DFT results

r2SCAN meta-GGA run on ordered Ba0.375Sr0.125Ca0.5 (space group Pmn2_1, orthorhombic) finished: formation energy = 0.0 eV/atom